Calculated properties

Q: What does r2SCAN+rVV10 give for a neutral Te vacancy in LiCa2InAs2Te (C2/m)?
A: The change in net spin moment caused by a single vacancy is 0.97 μB.

Q: What does r2SCAN+U give for a neutral O vacancy in Ba2NiIrO6 (P-6m2)?
A: The change in net spin moment caused by a single vacancy is 0.01 μB.